Calculated properties

With DFT-r2SCAN, we obtain for Nb3CoB7 in Cmcm an abs. cross section per particle volume (small sphere in water, 400–700 nm) of 15 μm²/μm³ and an abs. cross section per particle volume (small sphere in water, 700–1350 nm) of 3.8 μm²/μm³.
With DFT-r2SCAN, we obtain for Zn3Al in C2/m an abs. cross section per particle volume (small sphere in water, 400–700 nm) of 6.9 μm²/μm³ and an abs. cross section per particle volume (small sphere in water, 700–1350 nm) of 0.56 μm²/μm³.
Calculations on Sr6Ag5Ga in Immm with DFT-r2SCAN yield an abs. cross section per particle volume (small sphere in water, 400–700 nm) of 34 μm²/μm³ and an abs. cross section per particle volume (small sphere in water, 700–1350 nm) of 10 μm²/μm³.
With DFT-r2SCAN, we obtain for Zr6Pt7Ga16 in Fm-3m an abs. cross section per particle volume (small sphere in water, 400–700 nm) of 11 μm²/μm³ and an abs. cross section per particle volume (small sphere in water, 700–1350 nm) of 4.6 μm²/μm³.
With DFT-r2SCAN, we obtain for Zr3Nb2Sn3 in P6_3/mcm an abs. cross section per particle volume (small sphere in water, 400–700 nm) of 14 μm²/μm³ and an abs. cross section per particle volume (small sphere in water, 700–1350 nm) of 4.2 μm²/μm³.
With DFT-r2SCAN, we obtain for YNiPt in P-62m an abs. cross section per particle volume (small sphere in water, 400–700 nm) of 15 μm²/μm³ and an abs. cross section per particle volume (small sphere in water, 700–1350 nm) of 4.7 μm²/μm³.
With DFT-r2SCAN, we obtain for half-Heusler MgPdSb an abs. cross section per particle volume (small sphere in water, 400–700 nm) of 25 μm²/μm³ and an abs. cross section per particle volume (small sphere in water, 700–1350 nm) of 6.7 μm²/μm³.
With DFT-r2SCAN, we obtain for Mo2Pd6Pt in C2/m an abs. cross section per particle volume (small sphere in water, 400–700 nm) of 7.9 μm²/μm³ and an abs. cross section per particle volume (small sphere in water, 700–1350 nm) of 2.9 μm²/μm³.
Calculations on AgAuF in P3m1 with DFT-r2SCAN yield an abs. cross section per particle volume (small sphere in water, 400–700 nm) of 21 μm²/μm³ and an abs. cross section per particle volume (small sphere in water, 700–1350 nm) of 14 μm²/μm³.
With DFT-r2SCAN, we obtain for Hf2NiPtCu2Al2 in P-4m2 an abs. cross section per particle volume (small sphere in water, 400–700 nm) of 15 μm²/μm³ and an abs. cross section per particle volume (small sphere in water, 700–1350 nm) of 4.7 μm²/μm³.
With DFT-r2SCAN, we obtain for La3Ni4Cu2 in C2/m an abs. cross section per particle volume (small sphere in water, 400–700 nm) of 14 μm²/μm³ and an abs. cross section per particle volume (small sphere in water, 700–1350 nm) of 4.5 μm²/μm³.
With DFT-r2SCAN, we obtain for ScMg3Ir8 in P3m1 an abs. cross section per particle volume (small sphere in water, 400–700 nm) of 12 μm²/μm³ and an abs. cross section per particle volume (small sphere in water, 700–1350 nm) of 3.0 μm²/μm³.